Computed values

NiAlSi (P4/nmm) by DFT-r2SCAN -> ρ 4.56 g cm⁻³, cohesive energy 4.78 eV/atom, electronic density of states at the Fermi level N(EF) 0.31 per eV per atom
NaYO2 (P6_3/mmc) by DFT-PBE -> total magnetic moment per atom 0.00 μ_B/atom
TlAgS (Cmcm), gap: HSE06, wavelength: 589, thickness: 500 by r2SCAN with independent particles and HSE06's gap, where absorption reaches 1 per μm (remark: by direct transitions alone, 0.27 eV above the indirect gap) -> absorption onset (α = 1 μm⁻¹) 1.75 eV
Ti8Ru3Si5 (I422) by DFT-r2SCAN (remark: the magnetic order is undecided) -> maximum on-site magnetic moment 0.11 μB, magnetic polarization J 0.06 T, abs((N_↑ − N_↓)/(N_↑ + N_↓)) at EF 16 %, energy by which FM order is favored over the best competing order 2 meV per magnetic atom
Rb2SbBrCl4 (P1) by DFT-HSE06 -> theoretical lowest direct bandgap 4.38 eV
ZrTiO4 (P2/c) by r2SCAN+rVV10 -> total magnetic moment per atom 0.00 μ_B/atom
Li2FeI4 (P-42m) by r2SCAN+rVV10 -> ρ 4.01 g cm⁻³, E_compound − E_competing phases 45 meV atom⁻¹, cohesive energy 2.88 eV/atom
Na2PtBi (F-43m) by DFT-r2SCAN -> V/N 20.7 Å³ per atom
K2Co2O5 (C2/c), transition: Néel by r2SCAN+U fit to orders, Monte Carlo -> Néel temperature TN from a fit to the energies of magnetic orderings 964 K
LaAlGeI2 (R3m) by r2SCAN+D4 -> E_form -0.97 eV/atom
ScMnBi2 (P-6m2) by DFT-r2SCAN -> E_form -0.42 eV/atom
P2O2F4 (P-1) by PBE+D3 -> E_form -2.24 eV/atom